Simulation summary

When an In atom (bonded to 6 O; 2.73 Å from the defect) at interstitial H (charge +1; as a hydroxyl; nearest metals Ga at 2.4 Å, Zn at 2.6 Å, Ga at 2.6 Å, In at 2.7 Å and In at 2.7 Å) in amorphous InGaZnO4 (cooled at 270 K/ps) is calculated with DFT-r2SCAN (remark: not checked against measurements; a learned potential made the glass; without the cell's charged background, about 0.2 eV higher per unit of positive charge; with the core hole its sign may differ), the In 1s binding energy shift in the initial-state approximation, relative to the In mean in the pristine film is 0.01 eV and the ΔEB(In 1s, initial state) with respect to the same site in the defect-free cell is 0.08 eV.